- H-passivated Si(100)-2×1 with each dimer atom bonded to one H, reaction Si-H* + AsH3 → Si-AsH2* + H2, slab cell with a surface area of 1.18 nm²: ωB97M-V//r²SCAN+rVV10 (remark: not checked against measurements) final-state energy with products adsorbed, relative to reactants at infinite separation -0.40 eV, overall energy change of reaction from isolated reactants to isolated products -0.36 eV, gaseous product desorption energy 0.04 eV
- a-SiO$_2$ with a surface OH coverage of 4.1 per nm², reaction [C7H17NO2Si]H* + MoCl5 → [C7H17NO2Si]MoCl4* + HCl at a full inhibitor layer of (3-aminopropyl)triethoxysilane (bound by APTES + H* → SiC7H18NO2* + C2H6O; 1.4 per nm²), less one molecule per cell,, slab cell with a surface area of 1.45 nm²: r²SCAN+rVV10 (remark: an unconfirmed saddle; one patch of a glass that a learned potential made; the slab has a lower form) Bader atomic charge of the N atom taking part in the reaction, at the transition state -1.17 e, Bader atomic charge of the H atom taking part in the reaction, at the transition state 0.40 e, Bader atomic charge of the Mo atom taking part in the reaction, at the transition state 2.14 e, Bader atomic charge of the Cl atom taking part in the reaction, at the transition state -0.43 e
- TiN (100), bare, reaction Hf(MeCp)2Me(OMe) → C14H19HfO* + H* (by C-H scission, with the H going to the surface's N; Hf(MeCp)2Me(OMe) = methoxo(methyl)bis(methylcyclopentadienyl)hafnium), 1.16 nm² supercell, gas pressure 10 Pa: transition-state theory on rev-vdW-DF2//r²SCAN+rVV10 (remark: this method missed its lab check on sticking probabilities; the product can fall back, so it assumes a further step that takes 1 s; with estimated vibrations) log₁₀ of the net reaction rate per surface site (s⁻¹) at 150 °C, side reactions ignored -16.0, log₁₀ of the net reaction rate per surface site (s⁻¹) at 250 °C, side reactions ignored -16.2, log₁₀ of the net reaction rate per surface site (s⁻¹) at 350 °C, side reactions ignored -16.3, log₁₀ of the net reaction rate per surface site (s⁻¹) at 450 °C, side reactions ignored -16.4
- reaction Ru(cyclo[CH2CHCHCHCHCH])* → Ru* + cyclo[CH2CHCHCHCHCH]* on Ru(0001) precovered with 9.8 O per nm², lateral cell area: 1.02 nm²: RPBE//rev-vdW-DF2 (remark: the barrier may be too high, as the path starts above the reactants' lowest state; the layer rearranges into a higher form than its reference, and a lower one may exist; DFT didn't follow the whole path) activation energy from the adsorbed reactant 3.67 eV
- hcp Ru(0001) / 7.2 Cl atoms per nm² / CsCl-type RuAl(110) junction, bottom → top, 15:8 surface cells, ε$_{max}$ = 2%, close-packed rows ∥: PBEsol + Landauer transport (remark: the same calculation in r2SCAN missed its lab check on sharp joins of pure metals; an idealized interface; a lower structure may exist) Sharvin-corrected specific resistance 2.54 fΩ m², ⟨R⟩ for electrons impinging from the bottom Ru lead 81.2 %, R̄ (incident from the upper RuAl) 77.1 %, area-normalised Landauer conductance, G/A 0.3116 ×10¹⁵ S/m²
- H-transfer step from adsorbed CH$_2$NC to the Mo(111) surface, CH$_2$NC* → CHNC* + H*: harmonic transition-state theory on rev-vdW-DF2 (remark: this method missed its lab check on barriers) log10(k$_1$/s⁻¹), forward step, T = 200 °C 10.1, log10(k$_1$/s⁻¹), forward step, T = 300 °C 10.6, log10(k$_1$/s⁻¹), forward step, T = 400 °C 10.9, log10 k$_b$ (s⁻¹ per site, unit coverages) at 300 °C 6.6
- In-Ga-Zn oxide (amorphous, 4:1:1 metal atomic ratio), O atom (bonded to 1 In, 1 Ga and 2 Zn; to 1 In, 1 Ga and 1 Zn without the defect; 3.55 Å from the defect) at an O vacancy holding one H (charge -1; as H on metal; the missing O was bonded to 2 In and 1 Ga; nearest metals In at 1.7 Å, In at 1.8 Å, In at 2.1 Å, In at 3.0 Å and In at 3.6 Å): r²SCAN (remark: such values missed their lab check; a learned potential made the glass; it may ionize in a larger cell; metals trap two of the electrons, and in HSE06 such forms are almost never as stable as charge +1) ¹⁷O quadrupole coupling constant (C_Q) 2.58 MHz, asymmetry η$_Q$ of the quadrupole coupling tensor 0.33
- low-density amorphous InGaZnO$_4$ (5.24 g/cm³), In atom (bonded to 6 O; 3.84 Å from the defect) at an O vacancy holding one H (charge +1; as H on metal; the missing O was bonded to 2 In, 1 Ga and 1 Zn; nearest metals Ga at 1.8 Å, Zn at 2.0 Å, In at 2.5 Å, In at 3.1 Å and In at 3.7 Å): r²SCAN (remark: such values missed their lab check, which had only other elements; a learned potential made the glass; the sign means little, as η is near 1) ¹¹⁵In nuclear quadrupole coupling constant (C_Q) 220 MHz, asymmetry η$_Q$ of the quadrupole coupling tensor 0.94